Task: estimate the r2SCAN result for rhombohedral LaCo2Ga in R-3m.
Answer: principal EFG component V_zz at the La site -11.7 ×10²¹ V/m², lanthanum electric field gradient (EFG) asymmetry parameter 0.00, unsigned quadrupole coupling constant (QCC) of La 58.2 MHz, maximum lanthanum nuclear quadrupole resonance (NQR) frequency 12.5 MHz, principal EFG component V_zz at the Co site 5.48 ×10²¹ V/m² and cobalt electric field gradient (EFG) asymmetry parameter 0.00

Q: What does r2SCAN give for cubic TiNi4Ir in F-43m?
A: The principal EFG component V_zz at the Ti site is 0.00 ×10²¹ V/m², the principal EFG component V_zz at the Ni site is 1.24 ×10²¹ V/m², the nickel electric field gradient (EFG) asymmetry parameter is 0.00, the unsigned quadrupole coupling constant (QCC) of Ni is 4.85 MHz, the maximum nickel nuclear quadrupole resonance (NQR) frequency is 2.43 MHz and the principal EFG component V_zz at the Ir site is 0.00 ×10²¹ V/m².

Q: What does r2SCAN+rVV10 give for KScGeTe3 in P21/m?
A: The principal EFG component V_zz at the K site is -0.85 ×10²¹ V/m², the potassium electric field gradient (EFG) asymmetry parameter is 0.60, the unsigned quadrupole coupling constant (QCC) of K is 1.24 MHz, the maximum potassium nuclear quadrupole resonance (NQR) frequency is 0.658 MHz, the principal EFG component V_zz at the Sc site is -0.75 ×10²¹ V/m² and the scandium electric field gradient (EFG) asymmetry parameter is 0.58.

Q: What does r2SCAN give for tetragonal Pd2AuGa2 in P4/mbm?
A: The principal EFG component V_zz at the Pd site is -2.50 ×10²¹ V/m², the palladium electric field gradient (EFG) asymmetry parameter is 0.68, the unsigned quadrupole coupling constant (QCC) of Pd is 39.8 MHz, the maximum palladium nuclear quadrupole resonance (NQR) frequency is 11.1 MHz, the principal EFG component V_zz at the Ga site is -3.40 ×10²¹ V/m² and the gallium electric field gradient (EFG) asymmetry parameter is 0.45.